## monoclinic lanthanum tantalate, Vac(La), Δμ at the growth limit of lowest defect ΔHf
r2SCAN with HSE06 band edges results
remark: further charges may be stable
defect formation energy at mid-gap: 1.95 eV